{"formula": "a 5-layer stack of WSe2 in AbA BcB AbA CaC AbA stacking", "case": "sites lettered from the bottom, anions in capitals", "xc": "rev-vdW-DF2", "remark": "not checked against measurements", "atom-averaged electrostatic potential of layer 2 minus that of layer 1 (counting from the bottom) [mV]": -40.7, "atom-averaged electrostatic potential of layer 3 minus that of layer 2 (counting from the bottom) [mV]": 51.5, "atom-averaged electrostatic potential of layer 4 minus that of layer 3 (counting from the bottom) [mV]": 51.9, "atom-averaged electrostatic potential of layer 5 minus that of layer 4 (counting from the bottom) [mV]": -60.7}
{"formula": "stack of 4 WS2 monolayers arranged as AbA CaC AcA CaC", "case": "sites lettered from the bottom, anions in capitals", "xc": "r²SCAN+rVV10", "remark": "not checked against measurements", "atom-averaged electrostatic potential of layer 2 minus that of layer 1 (counting from the bottom) [mV]": 60.5, "number of electrons transferred per unit area from layer 1 to layer 2 above it [×10¹² cm⁻²]": -1.70, "atom-averaged electrostatic potential of layer 3 minus that of layer 2 (counting from the bottom) [mV]": -0.2, "number of electrons transferred per unit area from layer 2 to layer 3 above it [×10¹² cm⁻²]": 0.03, "atom-averaged electrostatic potential of layer 4 minus that of layer 3 (counting from the bottom) [mV]": -6.9, "number of electrons transferred per unit area from layer 3 to layer 4 above it [×10¹² cm⁻²]": 0.06}
{"formula": "5-layer stack of BN in Ab Ca Ac Ca Ab stacking", "case": "sites lettered from the bottom, anions in capitals", "xc": "DFT-LDA", "remark": "not checked against measurements", "atom-averaged electrostatic potential of layer 2 minus that of layer 1 (counting from the bottom) [mV]": -128.8, "atom-averaged electrostatic potential of layer 3 minus that of layer 2 (counting from the bottom) [mV]": -2.6, "atom-averaged electrostatic potential of layer 4 minus that of layer 3 (counting from the bottom) [mV]": 2.6, "atom-averaged electrostatic potential of layer 5 minus that of layer 4 (counting from the bottom) [mV]": 128.8}
{"formula": "3-layer MoS2 structure ordered AbA, CaC, AcA from bottom to top", "case": "sites lettered from the bottom, anions in capitals", "xc": "rev-vdW-DF2", "remark": "not checked against measurements", "atom-averaged electrostatic potential of layer 2 minus that of layer 1 (counting from the bottom) [mV]": 69.7, "atom-averaged electrostatic potential of layer 3 minus that of layer 2 (counting from the bottom) [mV]": -8.8}